Crystal; Symmetry; Functional; Calculated bandgap energy [eV]
HfZr2GeO8; P-4m2; DFT (PBE); 1.2